First-principles data

When TiGeO₄ in Cmmm, orthorhombic (+0.75% uniaxial strain along [001]) is calculated with GGA-PBEsol, the E_strain is 0.652 meV/atom and the uniaxial stress (tension positive) is 3.024 GPa. When Cu₃InAl₂ in P4/mmm, tetragonal is calculated with GGA-PBEsol, the average DOS within approximately ±0.2 eV of the Fermi level is 0.291 states/eV per atom, the free-carrier plasma energy averaged over all directions is 7.248 eV, the ωp (basal plane) is 7.453 eV, the c-axis Drude plasma frequency is 6.819 eV, the orientation-averaged ρλ product is 9.496 10⁻¹⁶ Ω m² and the basal-plane ρλ is 9.085 10⁻¹⁶ Ω m². We ran PBEsol+D3(BJ) on chalcopyrite ZnSiSb₂ (remark: doubtful) and found that its average electron effective mass is 0.04 m0. We ran HSE06 on NaMgP in P4/nmm and found that its theoretical band gap is 2.50 eV. When Cu3Au-type Pt₃Cd (on the lattice of Pt3Ag) is calculated with HISS, the average DOS within approximately ±0.2 eV of the Fermi level is 0.721 states/eV per atom. When Hg3SSe2 in Cc is calculated with HSE06, the volume is 28.3 Å3/atom. When TiSiO₄ in Cmmm, orthorhombic is calculated with TASK, the orientationally averaged effective hole mass (harmonic average) is 1.753 m0. We ran PBEsol+DMFT on MoN₂ in P6̄m2, hexagonal and found that its maximum dynamically screened moment of a d shell in the paramagnetic state is 0.049 Bohr magnetons and its largest instantaneous d-electron local moment is 1.663 Bohr magnetons. When LuAlTa₂O₈ in Imm2, orthorhombic is calculated with HSE06 (remark: without LO-TO splitting), the highest-frequency Γ mode without LO–TO splitting is 874 cm^-1. We ran GGA-PBEsol on ZrAu₃ in I4/mmm, tetragonal and found that its average DOS within approximately ±0.2 eV of the Fermi level is 0.555 states/eV per atom, its mean magnitude of the group velocity on the Fermi surface is 5.265 10⁵ m/s, its G_Hill is 42.66 GPa, its Young's modulus (Voigt–Reuss–Hill average) is 118.1 GPa, its C11 is 217.2 GPa and its C12 is 126.0 GPa. When ZrNb₂W₃ in P4/mmm, tetragonal (on the lattice of MoNb2W3) is calculated with r²SCAN, the average DOS within approximately ±0.2 eV of the Fermi level is 0.909 states/eV per atom. We ran GGA-PBEsol on KAgSiF₆ in P312, trigonal and found that its volume is 16.1 Å3/atom. We ran rVV10 on Zr₂TiS₂Se₄ in P3m1, trigonal and found that its lowest zone-center optical phonon frequency (negative if imaginary) is 22.73 cm^-1. When Hf₂Si in I4/mcm, tetragonal (-2% uniaxial strain along [110]) is calculated with HSE06, the volume is 18.5 Å3/atom. When TiRhCu₂ in I4/mmm, tetragonal is calculated with PBEsol+SOC, the average DOS within approximately ±0.2 eV of the Fermi level is 0.414 states/eV per atom. We ran EAM (force field) on TiNiPd₂ in P4/mmm, tetragonal (at 3 GPa) and found that its lowest zone-center optical phonon frequency (negative if imaginary) is 124.7 cm^-1.